Calculated properties

At the HSE level, a lanthanum–oxygen divacancy (V_La–V_O) in hexagonal lanthanum sesquioxide [P-3m1, No. 164] (charge -2, spin 1/2, on the O site with 4 La at a mean 2.39 Å, about Cs symmetry, nucleus: La with 7 O at 2.37 to 2.73 Å, 6.17 Å from the atom with the most spin) (remark: the isotropic part lacks core polarization) shows an isotropic part of the ¹³⁹La hyperfine tensor of 20.1 MHz and a b(¹³⁹La) (A∥ = a_iso + 2b) of 1.99 MHz.